According to hybrid DFT (HSE06), LiSc₂BiO₆ (No. 146) (-1.5% biaxial strain in the (0001) plane) has a calculated band gap of 4.03 eV.
According to DFT-PBEsol, wurtzite-derived Mg₂SbN₃ has a volume of 13.6 Å³ per atom.